{"formula": "ScBi2FeO6", "sg": "R3", "case": "+2% biaxial strain in the (0001) plane, other dimensions held", "xc": "PBEsol+U", "computed band gap [eV]": 2.01}
{"formula": "AuCu3Sn4", "sg": "C2/m, monoclinic", "xc": "PET-OMAD-S (machine-learned potential)", "shear modulus (Hill average) [GPa]": 30.64, "Young's modulus (Hill average) [GPa]": 82.19, "Poisson's ratio (Hill average)": 0.341, "longitudinal speed of sound in a polycrystal [km/s]": 3.705, "transverse speed of sound in a polycrystal [km/s]": 1.818, "elastic Debye temperature [K]": 226.6}
{"formula": "LiBF4", "sg": "Cmcm, orthorhombic", "xc": "LAK", "remark": "doubtful", "hole mass (harmonic mean over directions) [m_e]": 6.473}
{"formula": "Fe15Co", "sg": "Pm-3m", "case": "+1% uniaxial strain along [001]", "xc": "PBEsol", "computed band gap [eV]": 0.00}